Computed values

Task: estimate the r2SCAN+rVV10 result for K3Ce3GeS8 [R-3m, rhombohedral].
Answer: μ_Ce 0.40 Bohr magnetons